DFT results

* the aqueous cleavage of the Sc-N bond of Sc(OH)2(H2O)-NHSc(OH)2(H2O) (a cluster model of ScN) by HF with H3O⁺, 3 further explicit waters, etchant at 1 mol/L, its parts already together, a path on which the metal first binds the new group: ωB97M-V/SMD//B3LYP-D4 (remark: this method missed its lab check; includes the metal's uptake of water; the metal may hold too few waters; forms with a further bridge, which can be much lower, were left out) complexation free energy at 25 °C (reactant complex minus separated reactants) -159.5 kJ/mol, ΔG_TS1 relative to the sum of the isolated reactants (Sc–F bond making, T = 25 °C) -115.3 kJ/mol, G(intermediate) − G(separated reactants) at 25 °C (bond intact, new non-aqua ligand on the metal) -187.0 kJ/mol, product-complex free energy at 25 °C, referenced to the free reactants -208.9 kJ/mol
* aqueous cleavage of the Hf-O bond of Hf(OH)3-OZr(OH)3 (a cluster model of doped or mixed HfO2) by HF, 1 M etchant, 3 more waters treated explicitly, bond from the metal to the incoming group forms first: ωB97M-V/SMD//B3LYP-D4 (remark: this method missed its lab check; includes the metal's uptake of water; the metal may hold too few waters; forms with a further bridge, which can be much lower, were left out) complexation free energy at 25 °C (reactant complex minus separated reactants) -79.4 kJ/mol, ΔG_TS1 relative to the sum of the isolated reactants (Hf–F bond making, T = 25 °C) -60.7 kJ/mol, G(intermediate) − G(separated reactants) at 25 °C (bond intact, new non-aqua ligand on the metal) -140.1 kJ/mol, Gibbs energy at 25 °C of the second transition state, where the hafnium–oxygen bond breaks, referenced to infinitely separated reactants -61.7 kJ/mol, product-complex free energy at 25 °C, referenced to the free reactants -92.3 kJ/mol
* the aqueous cleavage of the Si-H bond of Si(SiH3)3-H (a cluster model of silicon) by HF2⁻, 3 further explicit waters, etchant at 1 mol/L, associative path: PBE0-D3(BJ)/SMD//B3LYP-D4 (remark: this method missed its lab check) complexation free energy at 25 °C (reactant complex minus separated reactants) 29.2 kJ/mol, free energy of activation from the separated reactants to the first transition state at 25 °C (Si–F bond formation with 2 hydrogen transfers) 74.1 kJ/mol, G(adduct intermediate) − G(separated reactants) at 25 °C 66.7 kJ/mol, ΔG(separated reactants → TS2) for Si–H bond cleavage with transfer of H at 25 °C 85.9 kJ/mol, product-complex free energy at 25 °C, referenced to the free reactants -6.9 kJ/mol
* the aqueous cleavage of the Al-O bond of [Al(OH)3-OSi(OH)3]⁻ (a cluster model of a silicate of Al) by OH⁻, 3 further explicit waters, etchant at 1 mol/L, hydrolysis: ωB97M-V/C-PCM//B3LYP-D4 (remark: this method missed its lab check; continuum solvation is poor at so high a charge; includes the metal's uptake of water; the metal may hold too few waters; forms with a further bridge, which can be much lower, were left out) complexation free energy at 25 °C (reactant complex minus separated reactants) -3.9 kJ/mol, Gibbs free energy of activation for Al–O bond cleavage at 25 °C relative to the separated reactants 41.4 kJ/mol, product-complex free energy at 25 °C, referenced to the free reactants 16.9 kJ/mol
* reaction Si(OSiH₃)F₂-OSiH₃ + HF + HCl (aq, Si-O cleavage, SiO₂ cluster model), microsolvated by 3 additional H2O, c(preassociated etchant) = 1 mol/L, associative path: ωB97M-V/C-PCM//B3LYP-D4 (remark: this method missed its lab check) complexation free energy at 25 °C (reactant complex minus separated reactants) 31.2 kJ/mol, free energy of TS1 (Si–F formation with H transfer) relative to the isolated reactants at 25 °C 61.0 kJ/mol, Gibbs free energy at 25 °C of adduct intermediate Int1 referenced to the infinitely separated reactants 51.2 kJ/mol, ΔG of TS2 vs. separated reactants (H transfer, 25 °C) 53.8 kJ/mol, ΔG(separated reactants → adduct Int2) at 25 °C 40.3 kJ/mol, Gibbs energy ΔG of the Si–O bond-breaking transition state TS3 at 25 °C referenced to infinitely separated reactants 53.6 kJ/mol
* Ta–O bond cleavage in TaO(OH)₂-OTaO(OH)₂ (Ta₂O₅ cluster model) by HF₂⁻ and NH₄⁺ in aqueous solution, microsolvated by 3 additional H2O, c(preassociated etchant) = 1 mol/L, entering ligand first adds to the metal center: ωB97M-V/SMD//B3LYP-D4 (remark: this method missed its lab check; includes the metal's uptake of water; the metal may hold too few waters; forms with a further bridge, which can be much lower, were left out) complexation free energy at 25 °C (reactant complex minus separated reactants) -45.0 kJ/mol, ΔG_TS1 relative to the sum of the isolated reactants (Ta–F bond making, T = 25 °C) -40.3 kJ/mol, Gibbs free energy at 25 °C of intermediate Int1 (after the metal binds a new ligand other than water, before bond cleavage) referenced to the infinitely separated reactants -106.8 kJ/mol, free energy of the second transition state (formation of the Ta–F bond) relative to the isolated reactants at 25 °C -85.6 kJ/mol, relative Gibbs energy ΔG of INT2 (bond uncleaved, incoming non-water group bound to the metal, 25 °C, separated reactants as zero) -159.9 kJ/mol, G_rel of the 3rd TS (3 H transfers, T = 25 °C, separated reactants as reference) -98.3 kJ/mol
* the aqueous oxidation of the Ge-H bond of Ge(SiH3)(OH)2-H (a cluster model of SiGe) by HO2⁻, 3 further explicit waters, etchant at 1 mol/L, one-step oxidation: PBE0-D3(BJ)/SMD//B3LYP-D4 (remark: this method missed its lab check) complexation free energy at 25 °C (reactant complex minus separated reactants) 8.2 kJ/mol, free-energy barrier from the separated reactants for formation of the Ge–O and H–O bonds with cleavage of the Ge–H and O–O bonds at 25 °C 86.4 kJ/mol, product-complex free energy at 25 °C, referenced to the free reactants -370.2 kJ/mol
* aqueous cleavage of the Zn-O bond of Zn(OH)(H2O)2-OSn(OH)3 (a cluster model of an oxide of In, Ga, Zn or Sn, such as IGZO or ITO) by HF with H3O⁺, microsolvated by 3 additional H2O, c(preassociated etchant) = 1 mol/L, entering ligand first adds to the metal center: ωB97M-V/C-PCM//B3LYP-D4 (remark: this method missed its lab check; includes the metal's uptake of water; the metal may hold too few waters; forms with a further bridge, which can be much lower, were left out) complexation free energy at 25 °C (reactant complex minus separated reactants) -117.8 kJ/mol, ΔG_TS1 relative to the sum of the isolated reactants (Zn–F bond making, T = 25 °C) -115.3 kJ/mol, Gibbs free energy at 25 °C of intermediate Int1 (after the metal binds a new ligand other than water, before bond cleavage) referenced to the infinitely separated reactants -136.0 kJ/mol, ΔG of TS2 vs. separated reactants (H transfer, 25 °C) -119.8 kJ/mol, relative Gibbs energy ΔG of INT2 (bond uncleaved, incoming non-water group bound to the metal, 25 °C, separated reactants as zero) -133.6 kJ/mol, product-complex free energy at 25 °C, referenced to the free reactants -121.7 kJ/mol
* the aqueous cleavage of the Si-O bond of Si(OH)F2-OSiH3 (a cluster model of SiO2) by F⁻, 3 further explicit waters, etchant at 1 mol/L, associative path: LC-ωPBE-D3(BJ)/SMD//B3LYP-D4 (remark: this method missed its lab check) complexation free energy at 25 °C (reactant complex minus separated reactants) 14.2 kJ/mol, Gibbs free energy at 25 °C of adduct intermediate Int1 referenced to the infinitely separated reactants -7.0 kJ/mol, free energy of the second transition state (formation of the Si–O bond) relative to the isolated reactants at 25 °C 22.5 kJ/mol, ΔG(separated reactants → adduct Int2) at 25 °C 20.5 kJ/mol, G_rel of the 3rd TS (2 H transfers, T = 25 °C, separated reactants as reference) 58.4 kJ/mol, Gibbs free energy of the third intermediate (adduct) relative to the separated reactants at 25 °C 40.6 kJ/mol
* breaking of the Ta-O bond in a cluster model of Ta₂O₅, TaO(OH)₂-OTaO(OH)₂, on reaction with HF₂⁻ in the aqueous phase, 1 M etchant, 3 more waters treated explicitly, bond from the metal to the incoming group forms first: PBE0-D3(BJ)/SMD//B3LYP-D4 (remark: this method missed its lab check; includes the metal's uptake of water; the metal may hold too few waters; forms with a further bridge, which can be much lower, were left out) complexation free energy at 25 °C (reactant complex minus separated reactants) -30.6 kJ/mol, free energy of TS1 (Ta–F formation with H transfer) relative to the isolated reactants at 25 °C -15.4 kJ/mol, Gibbs free energy at 25 °C of intermediate Int1 (after the metal binds a new ligand other than water, before bond cleavage) referenced to the infinitely separated reactants -78.5 kJ/mol, free energy of the second transition state (Ta–F bond formation and hydrogen transfer) with respect to the isolated reactants at 25 °C -62.5 kJ/mol, relative Gibbs energy ΔG of INT2 (bond uncleaved, incoming non-water group bound to the metal, 25 °C, separated reactants as zero) -127.2 kJ/mol, G_rel of the 3rd TS (2 H transfers, T = 25 °C, separated reactants as reference) -74.0 kJ/mol
* the aqueous cleavage of the Si-O bond of Si(OH)3-OSiH3 (a cluster model of SiO2) by NH2O⁻, 3 further explicit waters, etchant at 1 mol/L, associative path: DLPNO-CCSD(T)/CBS//B3LYP-D4 plus ωB97M-V/SMD solvation (remark: this method missed its lab check) complexation free energy at 25 °C (reactant complex minus separated reactants) -30.3 kJ/mol, ΔG_TS1 relative to the sum of the isolated reactants (Si–O bond making, T = 25 °C) 11.9 kJ/mol, G(adduct intermediate) − G(separated reactants) at 25 °C -3.1 kJ/mol, Gibbs energy at 25 °C of the second transition state, where the silicon–oxygen bond breaks, referenced to infinitely separated reactants 29.5 kJ/mol, product-complex free energy at 25 °C, referenced to the free reactants -8.0 kJ/mol
* the aqueous cleavage of the Si-O bond of Si(OSiH3)F2-OSiH3 (a cluster model of SiO2) by HF with H3O⁺, 3 further explicit waters, etchant at 1 mol/L, its parts already together, associative path: ωB97M-V/C-PCM//B3LYP-D4 (remark: this method missed its lab check) complexation free energy at 25 °C (reactant complex minus separated reactants) 44.5 kJ/mol, free energy of TS1 (Si–F formation with H transfer) relative to the isolated reactants at 25 °C 70.6 kJ/mol, Gibbs free energy at 25 °C of adduct intermediate Int1 referenced to the infinitely separated reactants 57.8 kJ/mol, ΔG of TS2 vs. separated reactants (H transfer, 25 °C) 56.7 kJ/mol, ΔG(separated reactants → adduct Int2) at 25 °C 50.0 kJ/mol, Gibbs energy ΔG of the Si–O bond-breaking transition state TS3 at 25 °C referenced to infinitely separated reactants 50.3 kJ/mol
* the aqueous cleavage of the Si-N bond of Si(NHSiH3)(NH2)2-NH2 (a cluster model of silicon nitride) by water, 3 further explicit waters, in pure water, associative path: ωB97M-V/SMD//B3LYP-D4 (remark: this method missed its lab check) complexation free energy at 25 °C (reactant complex minus separated reactants) 11.0 kJ/mol, ΔG_TS1 relative to the sum of the isolated reactants (Si–O bond making, T = 25 °C) 78.0 kJ/mol, Gibbs free energy at 25 °C of adduct intermediate Int1 referenced to the infinitely separated reactants -7.4 kJ/mol, ΔG of TS2 vs. separated reactants (H transfer, 25 °C) 18.6 kJ/mol, ΔG(separated reactants → adduct Int2) at 25 °C 1.6 kJ/mol, Gibbs free energy of the third intermediate (adduct) relative to the separated reactants at 25 °C -17.9 kJ/mol
* HF-promoted Si–N hydrolysis of the silicon nitride model cluster Si(NH₂)₂F-NHSiH₃ in water, associative pathway, 3 additional explicit waters, etchant concentration 1 mol/L: r2SCAN-D4/SMD//B3LYP-D4 (remark: this method missed its lab check) complexation free energy at 25 °C (reactant complex minus separated reactants) 10.9 kJ/mol, ΔG_TS1 relative to the sum of the isolated reactants (Si–O bond making, T = 25 °C) 25.4 kJ/mol, Gibbs free energy at 25 °C of adduct intermediate Int1 referenced to the infinitely separated reactants -10.4 kJ/mol, free energy of the second transition state (3 hydrogen transfers) with respect to the isolated reactants at 25 °C 9.7 kJ/mol, ΔG(separated reactants → adduct Int2) at 25 °C -26.1 kJ/mol, G_rel of the 3rd TS (2 H transfers, T = 25 °C, separated reactants as reference) -26.4 kJ/mol
* aqueous cleavage of the Si-Cl bond of Si(SiH3)3-Cl (a cluster model of silicon after a halogen's etch) by water (helped by F⁻), microsolvated by 3 additional H2O, c(etchant) = 1 mol/L, direct path without an adduct: PBE0-D3(BJ)/SMD//B3LYP-D4 (remark: this method missed its lab check) complexation free energy at 25 °C (reactant complex minus separated reactants) 30.7 kJ/mol, product-complex free energy at 25 °C, referenced to the free reactants -18.1 kJ/mol
* Ge wet-etch step modeled by Ge-Ge cleavage of the GeH₂(OH)-GeH₃ cluster with F⁻(aq), associative pathway, 3 additional explicit waters, etchant concentration 1 mol/L: ωB97M-V/SMD//B3LYP-D4 (remark: this method missed its lab check) complexation free energy at 25 °C (reactant complex minus separated reactants) 30.1 kJ/mol, Gibbs free energy at 25 °C of adduct intermediate Int1 referenced to the infinitely separated reactants 48.0 kJ/mol, ΔG‡ of TS2 (Ge–Ge scission, 25 °C) measured from the separated reactants 112.5 kJ/mol, free energy of intermediate 2, with the bond cleaved and a new group on the centre, relative to the isolated reactants at 25 °C 107.3 kJ/mol, relative Gibbs energy of IM3 at 25 °C (bond broken, new group bound to the center, separated reactants = 0) 110.8 kJ/mol, G(TS4) − G(separated reactants) for H transfer at 25 °C 126.7 kJ/mol